According to DFT (PBEsol), the (0001) surface plane of Nb3Li2O6 (space group No. 193) has a work function of 2.55 eV.

At the HSE06 hybrid DFT level, GeBO3 (space group No. 14) (remark: without LO-TO splitting) shows a top optical phonon of 1435 cm-1.

At the HSE06 hybrid DFT level, Mg4HgCd4S9 (space group P3m1) shows a calculated least direct gap of 1.73 eV.

According to strained cells' levels (r2SCAN, without spin-orbit coupling), IrBiSe3 (space group No. 62) (temperature: 600, bands: hse06, carriers: electrons, doping: 19) has an electrons' deformation potential of 2.5 eV.